Computed values

- GaB<sub>2</sub>P<sub>2</sub>Sb in P3m1, no. 156: HISS mean atomic volume 16.3 Å^3/atom
- ordered CaCd<sub>0.5</sub>Zn<sub>0.5</sub>SeS in C2, no. 5: r2SCAN mean atomic volume 28.1 Å^3/atom
- Fe<sub>3</sub>PbSb<sub>2</sub> in P-6m2, no. 187: MACE-MPA-0 (machine-learned potential) mean atomic volume 19.2 Å^3/atom
- MgLaNO in Pmc2<sub>1</sub>, no. 26: LDA mean atomic volume 15.6 Å^3/atom